{"compound": "tetragonal rubidium calcium indium phosphide RbCaInP2", "space_group": "#115", "system": "(001) in-plane biaxial strain of -2.4%", "method": "MACE-MPA-0 (machine-learned potential)", "volume [Å³ per atom]": 33}
{"compound": "tetragonal cobalt palladium germanide CoPdGe", "space_group": "#129", "system": "same cell size and shape as IrPdGe", "method": "MS2", "density of states within about 0.2 eV of the Fermi level [states/eV per atom]": 0.335, "spin polarisation near the Fermi level [%]": -38.65, "largest spin moment on one atom [μB]": 1.289}
{"compound": "rhombohedral molybdenum rhenium sulfide MoReS4", "space_group": "#160", "system": "4.5 GPa", "method": "vdW-DF-cx", "volume [Å³ per atom]": 16}
{"compound": "tetragonal yttrium scandium indium nitride YSc2InN4", "space_group": "#119", "system": "(001) in-plane biaxial strain of +1%", "method": "PBE", "strain normal to the (001) plane [%]": -0.682}
{"compound": "trigonal hafnium molybdenum nitride HfMoN2", "space_group": "#156", "method": "r²SCAN", "volume [Å³ per atom]": 11}
{"compound": "cubic intermetallic CoAl3", "space_group": "#221", "system": "+3% [111] uniaxial strain", "method": "PBE", "density of states within about 0.2 eV of the Fermi level [states/eV per atom]": 0.384, "energy relative to the unstrained cell [meV/atom]": 5.740, "uniaxial stress, positive in tension [GPa]": 4.171}
{"compound": "monoclinic Ti3CN2", "space_group": "#11", "system": "(001) in-plane biaxial strain of -1%", "method": "PBE", "longest distance from Ti to its first shell of neighbours [Å]": 2.148, "strain normal to the (001) plane [%]": 0.586}
{"compound": "Sb2Se3", "system": "sheet, -2% equibiaxial in-plane strain", "method": "PBE", "ionization potential [eV]": 5.1}
{"compound": "hexagonal-diamond Ge", "space_group": "P63/mmc", "system": "+2.4% biaxial strain in the (10-10) plane", "method": "PBEsol", "lowest optical phonon at the zone centre (negative if imaginary) [cm⁻¹]": 53.36}
{"compound": "rhombohedral lead cadmium selenide Pb6CdSe7", "space_group": "#166", "method": "MACE-MPA-0 (machine-learned potential)", "elastic constant C44 [GPa]": 23.94}
{"compound": "cubic zirconium indium nitride Zr3InN4", "space_group": "#221", "method": "PBEsol", "volume [Å³ per atom]": 12}
{"compound": "hexagonal cesium manganese iodide CsMnI3", "space_group": "#194", "method": "PBEsol", "net moment [μB per atom]": 0.0}
{"compound": "monoclinic AgMgHBr2", "space_group": "#10", "method": "r²SCAN", "computed smallest direct gap [eV]": 3.268}
{"compound": "orthorhombic copper bismuth oxide CuBiO2", "space_group": "#71", "system": "(010) in-plane biaxial strain of -2.25%", "method": "PET-MAD-S 1.6 (machine-learned potential)", "energy relative to the unstrained cell [meV/atom]": 9.891, "mean in-plane stress, positive in tension [GPa]": -4.520}
{"compound": "hexagonal hafnium tantalum nitride HfTaN2", "space_group": "#187", "method": "PET-OMAD-S (machine-learned potential)", "volume [Å³ per atom]": 11}
{"compound": "monoclinic Pt7PdGeSi7", "space_group": "#6", "system": "+0.75% [001] uniaxial strain", "method": "PBEsol", "volume [Å³ per atom]": 15}